Calculated properties

| Compound | Theory | V/N [Å3/atom] |
|---|---|---|
| zincblende beryllium selenide | DFT-LDA | 16.5 |